Computed values

1. dissociation of adsorbed MoOCl3 into adsorbed MoCl3 and O on Al-precovered Mo(110) (14.3 Al atoms per nm²), slab area 1.12 × 10⁻¹⁴ cm² per cell: harmonic transition-state theory on r2SCAN+rVV10//rev-vdW-DF2 (remark: the same calculation in rev-vdW-DF2 missed its lab check on clean surfaces' barriers; it may split as it lands; may be too fast, as any rise to the separated fragments isn't counted; further bonds break past the saddle) log10 of the forward rate constant in s⁻¹ at 200 °C 10.5, log10 of the forward rate constant in s⁻¹ at 300 °C 10.9, log10 of the forward rate constant in s⁻¹ at 400 °C 11.2
2. the reaction Rh(C2H4)2(acac)* → Rh(C2H4)(acac)* + C2H4* on Rh(211) precovered with 4.5 Si per nm², 1.78 nm² cell, acac: acetylacetonate: r2SCAN+rVV10//rev-vdW-DF2 (remark: the same calculation in rev-vdW-DF2 missed its lab check on clean surfaces' barriers; the slab's lower magnetic state isn't used; it binds differently on the clean surface) ΔE_TS relative to the clean surface (gas-phase reference for both) 0.04 eV
3. near-interface Si dangling bond backed by three N, Si3N4 on the polar faces of Al0.25Ga0.75N, 5.1 Å into the amorphous Si3N4 from interface 2, the N face, (000-1), of Al0.25Ga0.75N against Si3N4, total charge 0, reaction: among the atoms of Si-H + NH3, a step that breaks Si-H, Si-H and N-H and forms Si-H, Si-H and H-N: r2SCAN+rVV10 (remark: one path at one site in one model; not checked against measurements) reaction energy ΔE_r (E_FS − E_IS) 0.00 eV
4. Hf1 O4 Zr1 (space group No. 7), complex of a Sr atom occupying a Hf lattice site and a Ti atom occupying a Hf lattice site, polar orthorhombic phase, Hf and Zr in alternate (001) planes, charge -1, spin 1/2, about C1 symmetry, nucleus: O with 1 O at 2.07 Å, 1 Hf at 2.08 Å, 1 Zr at 2.10 Å and 1 Sr at 2.33 Å, with the most spin: HSE06 (remark: this charge is never the stable one) spin-up minus spin-down p occupation in the atom's PAW sphere 0.507 electrons
5. Zn ad-cluster of 5 atoms on Ag(111), unreacted adsorbed state: PBEsol (remark: the same calculation in r2SCAN+rVV10 missed its lab check) relative energy of the upright or heaped isomer with respect to the flat-lying isomer 0.16 eV
6. single Sb atom adsorbed on Zn(0001): transition-state theory on r2SCAN+rVV10 (remark: this method missed its lab check on barriers; only a scale, as the barrier is under 3 kT) adatom hop rate per path along the easy diffusion direction at 250 °C 1.2e+11 s⁻¹, adatom hop rate per path along the easy diffusion direction at 400 °C 2.3e+11 s⁻¹
7. hydroxylated monoclinic HfO2(-111), with 2.3 terminal OH and 2.3 bridging OH per nm², band of the antisymmetric deformation of CH3 bonded to C (mixed with the scissor of CH2 bonded to two C; 2 modes per cell) at the reacting site after the step O-H* + Si(nPr)Cl3 → O-Si(nPr)Cl2* + HCl, 1.3 nm² cell: r2SCAN+rVV10 (remark: such values missed their lab check in r2SCAN+rVV10; the product may have lower forms) position of the band's lowest-lying mode in the harmonic approximation 1488 cm-1, upper end of the band's harmonic frequency range 1495 cm-1
8. Mn at the coincidence interface of Mo(110) with two sheets of graphene, substitution on the most open Mo site at one solute atom per 1.12 nm², 16:22 surface-cell supercell, twisted 6.2°, graphene strained by -0.1% and -2.6%: r2SCAN+rVV10 (remark: not checked against measurements; an idealized interface, with no sites tried inside the graphene) segregation energy relative to a substitutional site in bulk Mo (negative = favorable segregation) -0.61 eV
9. rutile GeO2 (P42/mnm) doped with F on 3.12% of the O sites (2.2×10²¹ cm⁻³), regularly spaced neutral dopants, constrained to the pristine r2SCAN cell, no SO coupling: TASK on r2SCAN geometries (remark: not checked against measurements) Fermi energy referenced to the CBM (RBA, dopant-free host, same electron density) 1.492 eV, rigid-band density of states at the Fermi level of the undoped host at the same electron concentration 3e+21 per eV per cm³
10. neutral complex [Cu(C2H4NO2)(H2O)] in water, distorted T-shaped, singlet, ligand bound by 1 O on N and 1 carbonyl O, protonated at amide N; ligand, in any protonation state: acetohydroxamate: B3LYP-D4/C-PCM with no outer waters highest harmonic frequency 3814 cm-1
11. ZnF2 (110) surface, ligand transfer F* + GaCl3 → Cl* + GaFCl2, which hands Cl to a top Zn atom (originally bonded to 5 F), periodic surface cell, 1.65 nm² in area: r2SCAN+rVV10 ΔZPE of adsorption before reaction 0.04 eV, ZPE(separated products) − ZPE(separated reactants) -0.01 eV
12. Be/Si co-doped rocksalt GaN with 4.17% Be and 4.17% Si on the cation sites, fully relaxed Ga44Be2Si2N48 supercell, one special quasi-random structure: HSE06 on r2SCAN+rVV10 geometries (remark: this method missed its lab check) calculated energy gap (counting any defect levels) 2.04 eV
13. amorphous In-Ga oxide (In:Ga = 3:1), O atom (bonded to 2 In and 1 Ga; 3.61 Å from the defect) at interstitial H (charge -1; as a hydroxyl; nearest metals Ga at 2.3 Å, In at 2.7 Å, In at 2.8 Å, In at 2.9 Å and In at 3.1 Å): r²SCAN (remark: not checked against measurements; a learned potential made the glass; metals trap two of the electrons, and in HSE06 such forms are almost never as stable as charge +1; includes a lasting rearrangement of the glass; without the cell's charged background, about 0.2 eV higher per unit of positive charge; with the core hole its sign may differ) initial-state O 1s binding energy relative to the average for oxygen in the defect-free film -0.35 eV, initial-state O 1s core-level binding energy shift relative to the same atom in the defect-free structure -0.11 eV
14. reaction Si3H8* → SiH3SiH2SiH2* + H* on Si-terminated MnP-type RhSi(011) (axes b < a < c) precovered with 4.4 CH2CHCH2 per nm², slab area 1.58 × 10⁻¹⁴ cm² per cell: harmonic transition-state theory on optB88-vdW//rev-vdW-DF2 (remark: the same calculation in rev-vdW-DF2 missed its lab check on clean surfaces' barriers; the layer rearranges into a higher form than its reference, and a lower one may exist) log10 of the forward rate constant in s⁻¹ at 200 °C -7.1, log10 of the forward rate constant in s⁻¹ at 300 °C -3.8, log10 of the forward rate constant in s⁻¹ at 400 °C -1.5, log10 of the reactive sticking coefficient at 300 °C, neglecting site blocking by the layer -15.4
15. CoSi2(001)/Pca2_1-Hf0.5Zr0.5O2(001)/CoSi2(001) junction in short circuit with Si termination of both electrodes, 8 cation planes thick, ordered alloy, fluorite-type CoSi2 strained to fit the film, abrupt single-domain model, polarization counted from cubic fluorite, with 1/2 O removed and 1/2 F added for each outermost cation at its top interface, at the top electrode: PBEsol with a finer k-mesh on r2SCAN+rVV10 geometries (remark: the same calculation in r2SCAN+rVV10 missed its lab check; the electrode is strained by up to 5.1%; includes any change in the interface's bonding) ferroelectric modulation of the electron barrier height (polarisation away from minus towards the electrode) -0.66 eV
16. Ru(0001), with a full layer of H in fcc hollows, surface Ru atom (bonded to 2 H and 9 Ru, and to C of the adsorbate; 0.1 Å above the adsorbate-free surface's top heavy atom; one of 3 alike) beside intact adsorbed CF, coverage 0.99 per nm²: r2SCAN ΔSCF on r2SCAN+rVV10 geometries (remark: its lab check passed, but had no case like this; at best metastable, as a reacted form is lower; a bond of the surface opens) E_B(Ru 3d5/2) (E_F = 0, calibrated to one experimental line) 279.79 eV, Ru 3d5/2 BE shift from the substrate signal -0.20 eV, initial-state contribution to the Ru 3d5/2 core-level shift relative to the substrate peak -0.22 eV, final-state contribution to the Ru 3d5/2 core-level shift relative to the substrate peak 0.02 eV
17. the aqueous conversion of [Zn(H2PO4)3(H2O)3]⁻ (octahedral, singlet, ligand bound by 2 phosphoryl O and 1 phosphoryl OH, protonated at coordinated phosphoryl O and phosphoryl O ×5) to [Zn(H2PO4)3(H2O)]⁻ (tetrahedral, singlet, ligand bound by 3 phosphoryl O, protonated at phosphoryl O ×6), balanced by liquid water; ligand, in any protonation state: phosphate: ωB97M-V/SMD//B3LYP-D4 with 12 explicit outer waters and a learned potential's vibrations (remark: not checked against measurements; unsure by about 10 kJ/mol) standard free energy change ΔG° at 25 °C 12.0 kJ/mol
18. otherwise pristine GaAs(001)-(2×4)β2, reaction In(CH3)2* → InCH3* + CH3* (decomposition of an adsorbed fragment; the group's CH3 moves to a surface As atom that is bonded to its site, and its In atom bonds to a surface As atom that is two bonds from its site) at a threefold atom at the trench's edge and the dimer atom that it bears (Ga-CH3 and As-In(CH3)2), slab model with a 2.55 nm² lateral cell: RPBE//r2SCAN+rVV10 (remark: r2SCAN+rVV10 missed its lab check on barriers; other bonds change too; the saddle covers only part of the step; the surface rearranged as it relaxed) activation energy E_a 1.97 eV
19. SiO2 on the polar faces of GaN, O atom (bonded to 2 Si at 1.60 to 1.62 Å with an angle of 153°; 3.3 Å from the defect's centre; 3.0 Å into the amorphous SiO2 from the interface at the Ga face (0001) of GaN) at a Ga dangling bond (backed by three N) with added F (charge 0; at the interface at the Ga face (0001) of GaN) in a stack: HSE06 ΔSCF (remark: atoms' shifts narrowly missed their lab check; one small model of the interface) O 1s core-level shift relative to the same atom in the defect-free structure -0.22 eV
20. amorphous In-Ga-Zn oxide (In:Ga:Zn = 10:1:1), In atom (neighbours O at 2.10, 2.11, 2.13, 2.14 and 2.26 Å; nearest metal In at 3.15 Å; 4.48 Å from the defect) at an O vacancy (charge +1; the missing O was bonded to 2 In and 1 Ga; nearest metals In at 1.8 Å, In at 2.2 Å, Ga at 2.8 Å, In at 3.2 Å and In at 3.5 Å): LAK on r2SCAN geometries (remark: a learned potential made the glass; it may ionize in a larger cell; this form is never the stable one in HSE06) atomic s spin population ρ_s in the PAW sphere 0.002 electrons, on-site p spin magnetisation within the PAW radius 0.002 electrons, local d spin magnetization in the PAW sphere 0.001 electrons
21. clean h-La2O3(0001) surface, surface O atom (bonded to La, and to C of the adsorbate; 1.8 Å above the adsorbate-free surface's top heavy atom) beside intact adsorbed Mo(CO)6, adsorption density 0.83 nm⁻²: PBEsol ΔSCF on r2SCAN+rVV10 geometries (remark: its lab check passed, but had no case like this; the substrate's O line converged slowly; a bond of the surface opens; a little less sure, as it converged slowly) O 1s BE shift from the substrate signal 2.01 eV
22. galena (PbS) (space group No. 225), Cr atom occupying a Pb lattice site, growth conditions chosen to minimise the dopant's formation energy, chemical potentials of -0.69 eV (Cr) and 0 eV (Pb) referenced to the elements: r2SCAN+rVV10 with HSE06 band edges (remark: not checked against measurements) defect formation energy at the valence band maximum (q = +1) 0.48 eV, defect formation energy at the valence band maximum (q = 0) 1.05 eV, defect formation energy with E_F halfway between the VBM and CBM 0.88 eV
23. reaction Co(tmeda)Cl2* → Co(CH3N(CH2)CH2CH2N(CH3)CH3)Cl2* + H* on Si-terminated CoSi2(111) precovered with 6.1 Co per nm², 1.49 nm² cell, tmeda: tetramethylethylenediamine: harmonic transition-state theory on optB88-vdW//rev-vdW-DF2 (remark: the same calculation in rev-vdW-DF2 missed its lab check on clean surfaces' barriers; the barrier may be too high, as the path starts above the reactants' lowest state; may be too fast, as any rise to the separated fragments isn't counted) log₁₀ of the surface reaction probability per collision from the gas phase at 300 °C 0.0
24. beta-Si3N4, Rh atom occupying a Si lattice site, charge 0, spin 1/2, about Cs symmetry, nucleus: N with 2 Si at 1.73 Å and 1 Rh at 2.00 Å, 2.0 Å from the atom with the most spin: PBEsol on HSE06 geometries isotropic ¹⁴N hfcc 1.16 MHz, nitrogen-14 anisotropic hyperfine parameter (A∥ − a)/2 4.10 MHz, quadrupolar coupling constant C_Q for nitrogen-14 -2.91 MHz, site spin magnetisation (Voronoi-cell integration) 0.078 electrons